crystal; system; theory; remark; theoretical gap of the thin slab with its surface states (after the step, with any gaseous product gone) [eV]
Si0.5Ge0.5(100), with OH on each dimer's Si and H on its Ge, on alternate sides of the row; etch step (*GeH)(*Si)2Si(OH) + HF(g) + H2O(g) → (*GeH)(*Si)SiF(OH) + *SiH + H2O(g) (HF breaking the Si-Si back bond, with H2O as the proton's relay), at the Si that starts bonded to O at 1.66, Si at 2.35, Si at 2.36 and Ge at 2.47 Å, whose 2.35 Å bond breaks, 1.22 nm² cell; r2SCAN+rVV10; "its k-points omit Γ, so the gap may be too wide; one random arrangement of the alloy; other bonds change too"; 1.64